[r²SCAN] Ba-Y-Cu compound BaYCu10 in Pmmm, orthorhombic: resistivity times mean free path along worst axis = 18.7 ×10⁻¹⁶ Ω m²
[r²SCAN] La5Al9 in R-3m: nearest neighbours (Al–Al) = 2.72 Å, nearest neighbours (La–Al) = 3.10 Å
[HSE] silver iron fluoride AgFeF4 in Pmna, orthorhombic: sizes of the largest moments within atomic spheres (Fe) = 4.06 μB, sizes of the largest moments within atomic spheres (F) = 0.11 μB
[r²SCAN] Ba6InGe2 in Immm: electrons outside the atoms per formula unit = 0.37
[r²SCAN] molybdenum manganese gallium carbide MoMn3Ga2C2 in P3m1, trigonal: mean Bader charge (Mo) = 0.80 e, mean Bader charge (Mn) = 0.84 e, mean Bader charge (Ga) = -0.26 e, mean Bader charge (C) = -1.39 e
[r²SCAN] Mo-Fe compound MoFe5 in F-43m, cubic: states at the Fermi level = 1.08 per eV per atom
[r²SCAN] Ti-Mo-Zn compound Ti5MoZn2 in I4/mmm, tetragonal: site moments (Mo) = -0.28 μB
[r²SCAN+rVV10 shifted to the HSE06 gap] ZrS2Br12 in R-3m, rhombohedral: calculated onset above band gap = 0.20 eV, onset of direct absorption at 10 per μm = 2.94 eV, direct absorption at 589 nm = 0.00 per μm, efficiency of an ideal solar cell 0.5 μm thick by direct absorption = 7.1 %
[r²SCAN+rVV10] thallium lead chloride Tl3PbCl5 in P4_1, tetragonal: hole mass (in the ab plane) = 3.9 m_e, hole mass (along c) = 1.5 m_e
[r²SCAN+rVV10 shifted to the HSE06 gap] C10H18O2 in P2_1, monoclinic: onset of direct absorption at 1 per μm = 5.52 eV, calculated onset above band gap = 0.09 eV, onset of direct absorption at 10 per μm = 6.91 eV, direct absorption at 589 nm = 0.00 per μm, efficiency of an ideal solar cell 0.5 μm thick by direct absorption = 0.0 %
[r²SCAN] Bi2InO4Cl in P4/mmm: calculated least direct gap = 2.47 eV, calculated band gap with spin-orbit coupling = 1.80 eV
[r²SCAN] Sc2NTe in R-3m, rhombohedral: permittivity at 633 nm (ε1) = 9.9, permittivity at 633 nm (ε2) = 7.9
[r²SCAN+rVV10 shifted to the HSE06 gap] C7H13BF3N in P21/m: refractive index at long wavelengths = 1.55, electronic permittivity = 2.42, refractive index at 589 nm = 1.56, birefringence at long wavelengths = 0.008, birefringence at 589 nm = 0.008, Abbe number = 85
[r²SCAN+U] Ca2CuO2F2 in I4/mmm, tetragonal: quadrupole coupling size (Cu) = 15.5 MHz, highest NQR line (Cu) = 7.73 MHz, field gradient Vzz (O) = 11.0 ×10²¹ V/m², field gradient's asymmetry (O) = 0.34, quadrupole coupling size (O) = 6.80 MHz, highest NQR line (O) = 2.00 MHz
[r²SCAN] ordered LaGe0.5Si1.5 in Fmmm, orthorhombic: electrons per atom (filled shells, Ge 4p) = 2.7, band centre from the Fermi level (filled shells, Ge 4p) = -3.58 eV, electrons per atom (filled shells, Si 3p) = 2.7, band centre from the Fermi level (filled shells, Si 3p) = -3.75 eV
[r²SCAN] Ca-Ga-Sn compound Ca2GaSn2 in P4/mbm, tetragonal: states at the Fermi level = 0.43 per eV per atom
[r²SCAN+rVV10 shifted to the HSE06 gap] Pb2Sb2S5 in Pnma: refractive index at 589 nm (along a) = 3.83, refractive index at 589 nm (along b) = 5.30, refractive index at 589 nm (along c) = 4.42
[r²SCAN] Y-Sc-Ir compound YSc3Ir2 in Pmc2_1, orthorhombic: density = 8.04 g/cm³
[r²SCAN+U] calcium iron iridium oxide Ca2FeIrO6 in C2/m, monoclinic: electrons per atom (filled shells, Fe 3d) = 5.7, band centre from the Fermi level (filled shells, Fe 3d) = -6.43 eV, electrons per atom (filled shells, Ir 5d) = 6.3, band centre from the Fermi level (filled shells, Ir 5d) = -4.70 eV, electrons per atom (filled shells, O 2p) = 5.1, band centre from the Fermi level (filled shells, O 2p) = -3.83 eV
[r²SCAN] Co-Rh-Pt compound CoRhPt6 in P4/mmm, tetragonal: states at the Fermi level per eV per atom of its element (Co 3d) = 1.68, states at the Fermi level per eV per atom of its element (Rh 4d) = 1.32, states at the Fermi level per eV per atom of its element (Pt 5d) = 0.78
[r²SCAN] yttrium protactinium selenide Y2Pa2Se7 in Imm2, orthorhombic: nearest neighbours (Y–Se) = 2.83 Å, nearest neighbours (Pa–Se) = 2.85 Å
[r²SCAN+rVV10] BaLa2S4 in Cmcm: quadrupole coupling size (La) = 35.7 MHz, highest NQR line (La) = 7.38 MHz
[r²SCAN] silver monofluorophosphate in C2/c, monoclinic: electron mass (at 15° from a) = 0.43 m_e, electron mass (along b) = 0.52 m_e, electron mass (at 15° from the normal to the ab plane) = 0.52 m_e
[r²SCAN shifted to the HSE06 gap] β-sodium monouranate in Pbca, orthorhombic: refractive index at long wavelengths = 1.88, electronic permittivity = 3.55, refractive index at 589 nm = 1.93, birefringence at long wavelengths = 0.010, birefringence at 589 nm = 0.024, Abbe number = 26